Calculated properties

We ran r2SCAN+rVV10 on cubic I1 Tl1 in Fm3̄m and found that its lowest exciton binding energy including phonon screening is 0.0314 eV, its ground-state exciton radius with lattice screening is 20.1 Å, its ħω_ph at 90% of cumulative ionic screening is 12 meV, its relative weakening of the lowest-lying exciton's binding by ionic polarisation is 55 % and its ratio of direct exciton binding energy to highest polar phonon energy is 2.72. We ran r2SCAN+rVV10 on α-AuSe in C2/m and found that its hyperbolic window width ΔE is 0.11 eV, its CIE 1976 a,b chroma is 3, its lightness L* is 69, its a* value is 1, its CIE 1976 colour parameter b* is 3 and its smallest principal plasma frequency ħω_p is 0.19 eV. When cubic Co1 F6 K2 Li1 in Fm3̄m is calculated with HSE06 hybrid DFT, the computed Eg (direct) is 5.22 eV. We ran DFT (PBEsol) on tetragonal Ga2 Li1 Mg2 in P4/m and found that its net spin moment is 0.0 μB per atom. When Zr2HI3Br3 in Amm2 is calculated with optB86b-vdW, the mean atomic volume is 31 Å³/atom. We ran r2SCAN+rVV10 on orthorhombic Al1 Na3 P2 in Ibam and found that its computed Kane energy EP of the lowest direct interband transition is 1.47 eV and its computed blueshift of the optical absorption onset from the electronic band gap is 0.42 eV. When SrAl2O(BO3)2 in R32 is calculated with r2SCAN meta-GGA, the mass density is 2.73 g/cm³, the energy relative to the most stable decomposition products is 22 meV atom⁻¹ and the E_coh is 6.50 eV per atom. We ran PBEsol, quasi-harmonic to first order on tetragonal H5 Y4 in P4̄2m and found that its PBEsol mean coefficient of linear thermal expansion (CLTE) between 300 and 1000 K is 11.1 ppm/K, its orientationally averaged linear TEC α at T = 300 K (GGA-PBEsol) is 6.9 ppm/K and its GGA-PBEsol mean Grüneisen coefficient at 300 K is 0.90.